1. an adlayer of atomic Br on Mo(111), 1.2 nm² cell: rev-vdW-DF2 work function of the adsorbate-covered surface at 6.7 per nm² 4.82 eV, adsorbate Bader charge, averaged over the adlayer, at 6.7 adsorbates/nm² -0.50 e, work function of the adsorbate-covered surface at 7.5 per nm² 4.88 eV, adsorbate Bader charge, averaged over the adlayer, at 7.5 adsorbates/nm² -0.49 e, work function of the adsorbate-covered surface at 9.2 per nm² 5.51 eV, adsorbate Bader charge, averaged over the adlayer, at 9.2 adsorbates/nm² -0.45 e
2. initially bare CoSi2(111), ending in a Si-Co-Si trilayer, after adsorbing 3.6 F per nm², surface unit cell of 1.10 nm²: r2SCAN+rVV10 WF 5.87 eV, work function change relative to the unmodified surface 0.54 eV
3. pseudomorphic Ru/ML-WS2, where ML denotes a single layer of WS2, 1 ML film: r2SCAN+rVV10 electron work function 4.91 eV, shortest bond from the contact layer to a substrate S atom 2.28 angstrom, QTAIM (Bader) charge per atom of the first layer 0.21 e, top-layer spin magnetic moment per atom (Hirshfeld, absolute value) 1.26 μ_B, top-layer d-band center, εd − EF -1.38 eV
4. an adlayer of Cp on Ni/Si-terminated NiSi(111), 1.16 nm² cell: rev-vdW-DF2 work function of the adsorbate-covered surface at 5.2 per nm² 4.08 eV, adsorbate Bader charge, averaged over the adlayer, at 5.2 adsorbates/nm² -0.63 e
5. Al/Rh-terminated RhAl(110) with an adlayer of H atoms, 1.01 nm² surface supercell: rev-vdW-DF2 work function of the adsorbate-covered surface at 7.9 per nm² 4.93 eV, adsorbate Bader charge, averaged over the adlayer, at 7.9 adsorbates/nm² -0.35 e, work function of the adsorbate-covered surface at 11.9 per nm² 4.74 eV, adsorbate Bader charge, averaged over the adlayer, at 11.9 adsorbates/nm² -0.31 e, work function of the adsorbate-covered surface at 13.8 per nm² 4.54 eV, adsorbate Bader charge, averaged over the adlayer, at 13.8 adsorbates/nm² -0.31 e
6. TiSi (Pnma), free-standing 0.65 nm thick (100) film, 8 atomic layers, both faces Ti-terminated and cut 0.86 Å above the next Si layer: PBEsol on rescaled r2SCAN geometries (remark: this method missed its lab check on elements' work functions) Φ 3.06 eV
7. N-covered Ir(111) at a coverage of 3.9 N atoms/nm², starting from the clean surface, surface unit cell of 0.76 nm²: rev-vdW-DF2//r2SCAN+rVV10 (remark: r2SCAN+rVV10 missed its lab check on level shifts) WF 5.97 eV, work function change relative to the unmodified surface 0.20 eV
8. NH2(ads) layer on C49-TiSi2(021) (Si-term., a < c < b), 1.36 nm² surface supercell: rev-vdW-DF2 (remark: the surface itself rearranges; lies above a mixture of thinner and denser layers in rev-vdW-DF2) work function of the adsorbate-covered surface at 8.8 per nm² 2.79 eV, adsorbate Bader charge, averaged over the adlayer, at 8.8 adsorbates/nm² -0.77 e
9. HCOO adsorbed on Cu(111), 0.9 nm² surface supercell: rev-vdW-DF2 work function of the adsorbate-covered surface at 4.4 per nm² 4.61 eV, adsorbate Bader charge, averaged over the adlayer, at 4.4 adsorbates/nm² -0.61 e, work function of the adsorbate-covered surface at 5.5 per nm² 4.46 eV, adsorbate Bader charge, averaged over the adlayer, at 5.5 adsorbates/nm² -0.60 e, work function of the adsorbate-covered surface at 6.7 per nm² 4.49 eV, adsorbate Bader charge, averaged over the adlayer, at 6.7 adsorbates/nm² -0.59 e
10. epitaxial Ag strained to the in-plane lattice of Pd(100), 3 ML film: r2SCAN+rVV10 (remark: the slab's magnetism may be an artefact) electron work function 4.39 eV, shortest bond from the contact layer to a substrate Pd atom 2.82 angstrom, QTAIM (Bader) charge per atom of the first layer 0.07 e, top-layer spin magnetic moment per atom (Hirshfeld, absolute value) 0.00 μ_B, top-layer d-band center, εd − EF -4.45 eV
11. an adlayer of PF3 on Si-terminated Mo5Si3(110), 1.01 nm² cell: rev-vdW-DF2 work function of the adsorbate-covered surface at 4.0 per nm² 5.47 eV, adsorbate Bader charge, averaged over the adlayer, at 4.0 adsorbates/nm² -0.23 e
12. NiAl intermetallic (No. 221), free-standing (100) nanofilm (thickness 1.29 nm), ordered array of 6.1 nitrogen adatoms per nm² on the upper face of 9 atomic layers ending in aluminum on both sides: r2SCAN (remark: this method missed its lab check on elements' work functions) mean work function φ (upper and lower surfaces) 3.91 eV
13. O-covered Ru(10-10) at a coverage of 6.5 O atoms/nm², starting from the clean surface, surface unit cell of 0.92 nm²: RPBE//r2SCAN+rVV10 (remark: r2SCAN+rVV10 missed its lab check on level shifts; r2SCAN+rVV10's magnetism here may be an artefact) WF 5.37 eV, work function change relative to the unmodified surface 0.80 eV
14. NH2 adlayer on the Si-terminated RhSi(011) surface (MnP-type structure, axes b < a < c), 1.58 nm² surface supercell: rev-vdW-DF2 work function of the adsorbate-covered surface at 0.6 per nm² 4.63 eV, adsorbate Bader charge, averaged over the adlayer, at 0.6 adsorbates/nm² -0.72 e, work function of the adsorbate-covered surface at 2.5 per nm² 4.11 eV, adsorbate Bader charge, averaged over the adlayer, at 2.5 adsorbates/nm² -0.70 e, work function of the adsorbate-covered surface at 5.1 per nm² 3.89 eV, adsorbate Bader charge, averaged over the adlayer, at 5.1 adsorbates/nm² -0.73 e
15. epitaxial Au strained to the in-plane lattice of Pd(111), 2 ML film: r2SCAN+rVV10 (remark: the program warned about an electronic state; the slab's magnetism may be an artefact) electron work function 5.38 eV, shortest bond from the contact layer to a substrate Pd atom 2.85 angstrom, QTAIM (Bader) charge per atom of the first layer 0.00 e, top-layer spin magnetic moment per atom (Hirshfeld, absolute value) 0.01 μ_B, top-layer d-band center, εd − EF -3.81 eV
16. epitaxial V strained to the in-plane lattice of Pd(111), 1 ML film: r2SCAN+rVV10 (remark: the slab's magnetism may be an artefact) electron work function 4.50 eV, shortest bond from the contact layer to a substrate Pd atom 2.59 angstrom, QTAIM (Bader) charge per atom of the first layer 0.44 e, top-layer spin magnetic moment per atom (Hirshfeld, absolute value) 1.59 μ_B, top-layer d-band center, εd − EF 0.35 eV
17. Al3Sc intermetallic (No. 221), free-standing (100) nanofilm (thickness 1.02 nm), ordered array of 6 oxygen adatoms per nm² on the upper face of 5 atomic layers ending in aluminum on both sides: RPBE on rescaled r2SCAN geometries (remark: this method missed its lab check on elements' work functions) mean work function φ (upper and lower surfaces) 4.58 eV
18. ZrN (Fm-3m), free-standing 0.43 nm diameter [110] nanowire, 4 atoms per repeat, as Zr2N2: RPBE on rescaled r2SCAN geometries (remark: this method missed its lab check on elements' work functions; counted from a Fermi level inside its gap) Φ 3.38 eV
19. CuAl2 intermetallic (No. 140), free-standing (110) nanofilm (thickness 0.57 nm), 5 atomic layers, symmetric Al termination, as-cut d12 = 1.35 Å to the subsurface Al layer: PBEsol on rescaled r2SCAN geometries (remark: this method missed its lab check on elements' work functions) Φ 4.42 eV
20. epitaxial Ag strained to the in-plane lattice of Ta(110), 3 ML film: r2SCAN+rVV10 electron work function 4.39 eV, shortest bond from the contact layer to a substrate Ta atom 2.86 angstrom, QTAIM (Bader) charge per atom of the first layer -0.28 e, top-layer spin magnetic moment per atom (Hirshfeld, absolute value) 0.00 μ_B, top-layer d-band center, εd − EF -4.31 eV
21. pseudomorphic Ru on bare TaC(100), 1 monolayer: r2SCAN+rVV10 electron work function 3.68 eV, shortest bond from the contact layer to a substrate C atom 1.90 angstrom, QTAIM (Bader) charge per atom of the first layer -0.27 e, top-layer spin magnetic moment per atom (Hirshfeld, absolute value) 0.00 μ_B, top-layer d-band center, εd − EF -1.03 eV
22. Pt (No. 225), free-standing (111) nanofilm (thickness 0.9 nm), 4 monolayers: PBEsol (remark: this method missed its lab check on elements' work functions) Φ 5.83 eV
23. CHC adsorbed on Co(0001), 0.85 nm² surface supercell: rev-vdW-DF2 work function of the adsorbate-covered surface at 4.7 per nm² 4.55 eV, adsorbate Bader charge, averaged over the adlayer, at 4.7 adsorbates/nm² -0.83 e, work function of the adsorbate-covered surface at 5.9 per nm² 4.28 eV, adsorbate Bader charge, averaged over the adlayer, at 5.9 adsorbates/nm² -0.75 e, work function of the adsorbate-covered surface at 7.1 per nm² 4.14 eV, adsorbate Bader charge, averaged over the adlayer, at 7.1 adsorbates/nm² -0.70 e
24. epitaxial Mg strained to the in-plane lattice of Nb(100), 2 ML film: r2SCAN+rVV10 electron work function 3.66 eV, shortest bond from the contact layer to a substrate Nb atom 3.00 angstrom, top-layer spin magnetic moment per atom (Hirshfeld, absolute value) 0.00 μ_B